First-principles data

## gaseous W(OH)3Br2
ωB97X-D3(BJ) results
dipole moment: 2.19 D

## monoclinic HfO₂ [P2₁/c], lanthanum substitutional on hafnium neighboring a niobium substitutional on hafnium (La_Hf–Nb_Hf), charge +1, spin 1/2, about C1 symmetry, nucleus: La with 7 O at 2.30 to 2.42 Å, part of the defect, 4.38 Å from the atom with the most spin
DD-PBE0 on HSE06 geometries results
net unpaired spin inside the atomic Voronoi polyhedron: 0.023 electrons

## 4H-SiC, magnesium substitutional on silicon neighboring a phosphorus substitutional on carbon (Mg_Si–P_C), lowest-energy configuration for each charge state
DD-r2SCAN results
remark: not checked against measurements
(0/-) defect level above the top of the valence band: 1.08 eV
pressure coefficient of the (0/-1) charge transition level with respect to the valence band edge: 3 meV/GPa
d(EC − ET)/dp, 0/-1 level: 0 meV/GPa

## the reactant complex of the gas-phase abstraction Ir(Me-amd)(CO)2 + H → Ir(CH3NC(CH3)NCH2)(CO)2 + H2, doublet; Me-amd: N,N'-dimethylacetamidinate
r2SCAN-D4//ωB97X-D3(BJ) results
remark: not checked against measurements
H_rel (298 K, separated reactants as zero): -148.3 kJ mol⁻¹